Simulation summary

Formula & Symmetry & System & Theory & Remark & Result \\
\hline
AuAlS2 & C2/c, No. 15 & -0.75% biaxial strain in the (001) plane & PBEsol & doubtful & static dielectric constant 12.7 \\
ordered Cd0.25Zn0.75Se0.25Te0.75 & R3m, No. 160 & at 8 GPa & r2SCAN+D4 & - & volume 25.1 Å³/atom \\
CuHg2GaTeS3 & P1, No. 1 & - & PBEsol & without LO-TO splitting & highest zone-center phonon 326 cm-1 \\
RbTlBa2Cl6 & R3 & - & PET-OMAD-S (machine-learned potential) & - & formation energy -2.09 eV/atom \\
ZrAg2 & I4/mmm, No. 139 & - & PBEsol & - & volume 18.3 Å³/atom \\
WRu2Li & Fm-3m, No. 225 & - & HSE06 & doubtful: it includes the strain energy of another functional's geometry & formation energy -0.11 eV/atom \\
ZrRuIr6 & P4/mmm, No. 123 & - & PBEsol & - & formation energy -0.32 eV/atom \\
ZrCu2 & Cmcm, No. 63 & - & LDA & - & density of states within about 0.2 eV of the Fermi level 0.973 states/eV per atom \\